DFT results

DFT (PBEsol) run on MoP (P-6m2), -1.2% biaxial strain in the (0001) plane finished: strain along the (0001) plane normal = 0.794 %
DFT (r2SCAN) run on Hg6S2Se3Te (P3m1), +1% biaxial strain in the (0001) plane finished: strain along the (0001) plane normal = -0.863 %
DFT (PBE) run on Fe4GeSi3 (R3), +1% biaxial strain in the (0001) plane finished: strain along the (0001) plane normal = -0.636 %
PBE+D3(BJ) run on BiNbSe4 (P-6m2), -3.6% biaxial strain in the (0001) plane finished: strain along the (0001) plane normal = 2.436 %